Simulation summary

With r²SCAN-D4//ωB97X-D3(BJ), we obtain for the gas-phase oxidative addition CuCp + CH3OH → CuH(CH3O)Cp (remark: the same calculation in ωB97M-V missed its lab check on activation energies) an activation enthalpy at 298 K (from separated reactants, singlet path) of 0.3 kJ/mol.

Calculations on a Br atom (bonded to Ti, and to Si and Co of the surface; one of 2 alike) of intact adsorbed TiBr4 on Si-terminated bare CoSi2(111) surface (outermost trilayer Si-Co-Si) (coverage = 0.91/nm2) with PBEsol ΔSCF on r²SCAN+rVV10 geometries (remark: not checked against measurements; partly dissociated, with a bond stretched by over 18%; at best metastable, as a reacted form is lower) yield a core-level Br 3d5/2 binding-energy shift (relative to Br bonded to Ti in gaseous TiBr4, after adding the adsorbate-free surface's work function) of -1.60 eV.

With ωB97X-D3(BJ), we obtain for the reactant complex of the gas-phase abstraction Ir(Me-amd)(CO)2 + O → Ir(CH3NC(CH2)NCH3)(CO)2 + OH (triplet; Me-amd: N,N'-dimethylacetamidinate) a C-H distance (bond that the reaction breaks) of 1.10 Å, a C-H Mayer bond order (bond that the reaction breaks) of 0.94, a O-H distance (bond that the reaction forms) of 3.64 Å and a O-H Mayer bond order (bond that the reaction forms) of 0.00.

Calculations on the gas-phase oxidative addition Mo(CH2CHCHCH2)2 + NH3 → MoH(CH2CHCHCH2)2(NH2) with r²SCAN-D4//ωB97X-D3(BJ) (remark: the same calculation in ωB97M-V missed its lab check on activation energies) yield an activation enthalpy at 298 K (from separated reactants, singlet path) of 3.3 kJ/mol.

With PBEsol on r²SCAN geometries, we obtain for Bi migration by the vacancy mechanism in TiC (Fm-3m) (on C's site, paired with a vacancy of C, rich limits set by the pure elements or spontaneous vacancies, ignoring other compounds) (remark: the same calculation in r2SCAN missed its lab check; diffusion in real samples may be far faster) an activation energy of diffusion with equilibrium vacancies (Ti-rich) of 2.99 eV and an activation energy of diffusion with equilibrium vacancies (C-rich) of 3.66 eV.

Calculations on B trapped at a vacancy of N in ZrN (Fm-3m) (B next to 6 Zr, including the vacancy's formation, B taken from α-rhombohedral B, removed N referred to the pure element) with r2SCAN (remark: not checked against measurements) yield a solution energy (without zero-point energy) of 2.22 eV.

With r²SCAN with HSE06 band edges, we obtain for a Li atom occupying a Si lattice site (LiSi) in Si2CN4 (Aea2) (μ_Li = -1.95 eV and μ_Si = -2.98 eV, referenced to the elements) (remark: the host itself is unstable; the chemical potentials are unsure; not checked against measurements) a formation energy with Fermi level at valence band top (charge -1) of 7.47 eV.

With PBEsol on HSE06 geometries, we obtain for the N–Ta complex (NO–TaZr) in m-ZrO2 (charge +1, spin 1/2, on the O site with 3 Zr at a mean 2.09 Å, about C1 symmetry, nucleus: Zr with 6 O at 2.06 to 2.25 Å and 1 N at 2.18 Å, 2.18 Å from the atom with the most spin) (remark: hardly checked against measurements for such a metal; this charge is never the stable one; the isotropic part is numerically unsure by about 3 MHz; the isotropic part lacks core polarization) an isotropic ⁹¹Zr hyperfine coupling a of 9.93 MHz.

Calculations on the C–S complex (CSi–SSi) in Si (total magnetic moment 1 μB for q = +1 and 0 μB for q = 0) with HISS (remark: from an extrapolated curve; such barriers missed their lab check, and real ones can be far lower) yield a classical capture barrier from the configuration-coordinate curves (hole capture at charge 0) of 0.67 eV.

With r²SCAN+rVV10, we obtain for a surface Cu atom (bonded to 9 Cu, and to O of the adsorbate; 0.1 Å above the adsorbate-free surface's top heavy atom; one of 3 alike) beside intact adsorbed Ge(OMe)4 on bare Cu(111) (coverage 1.14 per nm²) (remark: at best metastable, as a reacted form is lower) a shortest bond length Cu-Cu of 2.49 Å, a longest bond length Cu-Cu of 2.61 Å and a bond length Cu-O (to the adsorbate) of 1.99 Å.

With r2SCAN, we obtain for a C atom occupying an O lattice site (CO) in HfO2 (Pca21) (3-fold Hf-coordinated O site, mean distance 2.10 Å, total magnetic moment 1 μB for q = +1 and 0 μB for q = 0, metastable configuration for q = +1) (remark: this method missed its lab check) a transition level above valence band (+1/0) of 2.27 eV and a transition level below conduction band (+1/0) of 2.67 eV.

Calculations on the gas-phase reaction of Ru(dmbd)(CO)2 with HF yielding RuH(dmbd)F(CO)2 via oxidative addition (dmbd: 2,3-dimethylbutadiene) with transition-state theory with Eckart tunneling on ωB97M-V//ωB97X-D3(BJ) (remark: this method missed its lab check on rates; part of the path wasn't followed, so the barrier may be higher; may be far slower at low pressure) yield a log10 of the reaction probability per collision (100 °C, high-pressure limit) of -14.1, a log10 of the reaction probability per collision (200 °C, high-pressure limit) of -12.0, a log10 of the reaction probability per collision (300 °C, high-pressure limit) of -10.6 and a log10 of the reaction probability per collision (400 °C, high-pressure limit) of -9.6.

With rev-vdW-DF2, we obtain for the band of the antisymmetric Si-Cl stretch of Cl bonded to Si (the lower in wavenumber of 2 such; one mode per cell) at the reacting site after the step O-H* + SiCl4 → O-SiCl3* + HCl on amorphous SiO2 surface carrying 4.1 × 10¹⁴ OH/cm² (cell covering 1.5 square nanometres) (remark: not checked against measurements; one small patch, and a learned potential made the glass; the product may have lower forms) an infrared intensity (per cell, field normal to the surface) of 57 km/mol.

Calculations on Al(CH3) adsorbed on (110)-oriented, Al/Rh-terminated RhAl after predeposition of 15.8 Al atoms per nm² (1.01 nm² of surface per periodic cell) with RPBE//rev-vdW-DF2 (remark: the same calculation in rev-vdW-DF2 missed its lab check on clean surfaces; the surface itself rearranges) yield a formation energy (against Al(s), CH4(g) and H2(g)) of 0.65 eV and a change in adsorption energy from the clean surface (positive if weaker) of 1.29 eV.

Calculations on Al2SSe2 quintuple layer of α-In2Se3 type (Se-Al-Se-Al-S from the top) (vs. polar structure (tetrahedral metal below), oppositely polarized structure, lattice relaxed separately) with r²SCAN+rVV10 (remark: not checked against measurements) yield an energy relative to the polar form of 56.82 meV per 5-atom cell.

Calculations on a single Ni adatom on monolayer WS2 under 1.5% of biaxial tension with r²SCAN+rVV10 yield a distance to the nearest S atom (at the easiest hop's saddle) of 2.02 Å, a height above the clean surface's outermost atom (at the easiest hop's saddle) of 1.03 Å, a Bader charge (at the easiest hop's saddle) of 0.38 e and a magnitude of its Hirshfeld spin moment (at the easiest hop's saddle) of 0.00 μB.

Calculations on the B–P complex (BC–PSi) in 4H-SiC (4H polytype, charge +1, spin 1/2, on the quasi-cubic site of C and the quasi-cubic site of Si, about C1 symmetry, nucleus: Si with 3 C at 1.88 to 1.90 Å and 1 B at 1.95 Å, 1.95 Å from the atom with the most spin) with HSE06 (remark: the isotropic part lacks core polarization) yield an isotropic ²⁹Si hyperfine coupling a of 19.4 MHz and an axial ²⁹Si hyperfine coupling b (A∥ = a + 2b) of 0.38 MHz.

With PBEsol on r²SCAN geometries, we obtain for Ni migration by the vacancy mechanism in RhSi (Pnma) (on Rh's site, paired with a vacancy of Rh, axes b < a < c) (remark: not checked against measurements) a solute-vacancy binding energy (positive if they attract) of 0.24 eV.

With HSE06, we obtain for interstitial H near the interface of GeO2 on Ge(110) (7.7 Å into the Ge from interface 1, bonded to 2 Ge at charge +1, bonded to 1 Ge at charge -1) (remark: one site in one model) a net spin moment (charge state +1) of 0.00 μB, a length of the H atom's shortest bond, to Ge (charge state +1) of 1.666 Å and an intrinsic atomic orbital (IAO) charge of the H atom (charge state +1) of -0.09 e.

Calculations on the B–vacancy complex (BGa–VGa) in GaAs (charge -1, spin 1, about Cs symmetry, nucleus: Ga with 4 As at 2.44 to 2.50 Å, 4.32 Å from the atom with the most spin, mean of 2 alike) with r²SCAN on HSE06 geometries yield a net spin on the atom (in its Voronoi cell) of 0.008 electrons.

With LAK on r²SCAN geometries, we obtain for Si-doped Zn2SnO4 (P4122), 12.5% Si_Sn, 1.5×10²¹ cm⁻³ (periodic charge-neutral doping, pristine r2SCAN lattice constants, SOC not included) (remark: not checked against measurements) a band velocity relative to the undoped band's (corrected for the array's band folding, conduction band, at the level that one electron per dopant would reach) of 0.99, a spectral weight kept by the unfolded band (conduction band, at the level that one electron per dopant would reach) of 97 %, a share of the band on Si (conduction band, at the level that one electron per dopant would reach) of 0.7 % and a share of the band on the replaced atom before doping (conduction band, at the level that one electron per dopant would reach) of 2.8 %.

Calculations on a free-standing 1.43 nm thick (112) film of Pt2Si (I4/mmm) (7-layer slab at 300 K, current in the [11-1] direction) with PBEsol + non-self-consistent spin-orbit coupling on rescaled r²SCAN geometries (remark: not checked against measurements) yield a ballistic conductance per width of 9.90 G₀/nm, a ballistic conductance per cross-sectional area of 0.540 ×10¹⁵ S/m², a ratio to the bulk's ballistic conductance per area of 0.713 and a ratio to the bulk's conductivity (at the same constant relaxation time) of 0.475.

Calculations on the gas-phase protolysis Ni(CH2CHCH2)2 + CH3C(O)OH → Ni(CH2CHCH2)(CH3C(O)O) + CH3CHCH2 with ωB97M-V//ωB97X-D3(BJ) yield a Eckart tunneling factor at the highest transition state (100 °C) of 2.7, a Eckart tunneling factor at the highest transition state (200 °C) of 1.8, a Eckart tunneling factor at the highest transition state (300 °C) of 1.5 and a Eckart tunneling factor at the highest transition state (400 °C) of 1.3.

With optB86b-vdW, we obtain for an antiparallel bilayer of GaSe-type InS on SnSe2 in AbC AccA stacking (sites lettered from the bottom, anions in capitals, strained to a common lattice) (remark: not checked against measurements) a valence band maximum relative to the vacuum above of -6.153 eV and a conduction band minimum relative to the vacuum above of -5.414 eV.

With r2SCAN, we obtain for polar orthorhombic (Pca21) Hf0.5Zr0.5O2 with Y on 3.12% of the cation sites and H on 1.56% of the anion sites (stress-free, one quasi-random Zr16Hf15YO63H cell, lowest unconstrained path found for polarization reversal in 32 formula units) (remark: not checked against measurements; its saddle is one of uniform reversal) a switching barrier of 55.0 meV per formula unit.

With HSE06 on r²SCAN+rVV10 geometries, we obtain for non-polar orthorhombic (Pbcn) Hf0.5Zr0.5O2 with Sn on 6.25% of the cation sites (clamped to the polar phase's (111) plane at +2% biaxial strain, in its own lowest orientation, one quasi-random Hf15Zr15Sn2O64 cell) (remark: not checked against measurements) a highest filled level relative to the polar Pca21 film's (aligned at the anions) of -0.24 eV and a lowest empty level relative to the polar Pca21 film's (aligned at the anions) of 0.23 eV.

With rev-vdW-DF2, we obtain for CF3CHO* → CF3CO* + H* on Ir(111) already carrying 3.9 × 10¹⁴ N adatoms/cm² (1.03 nm² of surface per periodic cell) a C-H distance in the transition state (breaking bond) of 1.34 Å, a magnitude of the transition state's imaginary frequency (rigid slab) of 75 cm-1, a net Bader charge on the adsorbate in the transition state of -0.47 e and a zero-point correction to the forward barrier of -0.12 eV.

With DD-RSH-CAM, we obtain for a K interstitial (K_i) in ordered Mg0.125Zn0.875Se (F-43m) (ordered alloy) a distance from the K atom to its nearest neighbour, Zn (charge +1) of 2.75 Å.

Calculations on a surface Co atom (bonded to 9 Co, and to Si and Br of the adsorbate; 0.2 Å above the adsorbate-free surface's top heavy atom) beside reacted SiBr4 (split into BrSi (on Co) and 3 × Br (on Co)) on bare Co(0001) (coverage 1.19 per nm²) with r²SCAN ΔSCF on r²SCAN+rVV10 geometries (remark: its lab check passed, but had no case like this; its calibration, in a metal, may not carry over; other products may be lower; about the mean of a spin-split line) yield a core-level Co 2p3/2 binding energy (from the Fermi level, calibrated to one measured line) of 778.28 eV.

With rev-vdW-DF2, we obtain for Si/Ti-terminated TiSi(210) with one Ti atom 0.8 Å below the surface replaced by C (setting with a > c > b, off-site relaxation of C) (remark: run without spin, though it may be magnetic; metastable, as the impurity lies lower away from the site) a height of C above the clean surface's top atoms of -1.73 Å, a displacement of C from the lattice site of 1.63 Å, a distance from C to the nearest Si of 1.92 Å, a distance from C to the nearest Ti of 2.06 Å, a Bader charge of C of -1.98 e and a largest displacement of a host atom of 0.22 Å.

With HSE06 ΔSCF on r²SCAN+rVV10 geometries, we obtain for a surface O atom (bonded to Ga and 2 In; 3.2 Å below the adsorbate-free surface's top heavy atom) beside the adsorbed product of the step O-H* + O-ZnEt* → (O)2Zn* + C2H6 (earlier: ZnEt2 binds at O-H and loses Et as C2H6) on non-crystalline InGaZnO4 carrying 6.9 OH per nm² of surface (coverage = 0.86/nm2) (remark: its lab check passed, but had no case like this; one small patch, and a learned potential made the glass; the surface is metastable, as it has a lower form; the product may have lower forms) a core-level O 1s binding energy (from the vacuum level of the adsorbate-free surface, calibrated to one measured line) of 534.29 eV and a core-level O 1s binding-energy shift (relative to the substrate's own line) of -0.25 eV.

Calculations on a Ga atom (bonded to 4 O at 1.82 to 1.89 Å) in amorphous indium gallium zinc oxide with an atomic ratio of In:Ga:Zn = 4:1:1 (quenched sample no. 6, free of defects) with LAK on r²SCAN geometries (remark: such values missed their lab check; a learned potential made the glass) yield a quadrupole coupling C_Q of ⁷¹Ga of -11.8 MHz.